First-principles data

RPBE//r2SCAN+rVV10 run on (111) surface of silicon with every outermost atom terminated by a single hydrogen atom, etch step (*Si)GeHCl2 + HF(g) → *SiH + GeHCl2F(g) (HF breaking the last Ge-Si back bond), 1.15 nm² cell (remark: not checked against measurements) finished: adsorption energy before reaction (negative if bound) = -0.08 eV, reaction energy (from the separated reactants to the separated products) = -0.37 eV, reaction energy (from the separated reactants to the adsorbed products, before desorption) = -0.22 eV, desorption energy of the gaseous product = -0.16 eV
RPBE//r2SCAN+rVV10 run on α-cristobalite SiO2(101) with an F coverage of 4.9 nm⁻², etch step (*O)SiF3 + CH3F(g) → *OCH3 + SiF4(g) (CH3F breaking the last Si-O back bond; once the site has reacted with 2 HF), 1.63 nm² cell (remark: not checked against measurements) finished: adsorption energy before reaction (negative if bound) = 0.10 eV, reaction energy (from the separated reactants to the separated products) = -0.50 eV, reaction energy (from the separated reactants to the adsorbed products, before desorption) = -0.27 eV, desorption energy of the gaseous product = -0.23 eV
RPBE//r2SCAN+rVV10 run on Cl-terminated Si(001)-(2×1), reaction SiH4(g) + Cl* → SiH3* + HCl(g) (exchange with a surface group; the two bonds swap partners) at a surface Ge atom next to Ge, 2.36 nm² cell (remark: not checked against measurements) finished: adsorption energy before reaction (negative if bound) = 0.08 eV
rev-vdW-DF2//r2SCAN+rVV10 run on otherwise hydrogen-terminated Ge(110) surface, reaction SiHCl3(g) → SiCl3* + H* (dissociative adsorption) at two bonded surface atoms (bare Ge and bare Ge), 1.36 nm² cell (remark: not checked against measurements) finished: adsorption energy before reaction (negative if bound) = -0.36 eV, reaction energy (from the separated reactants to the product) = -1.21 eV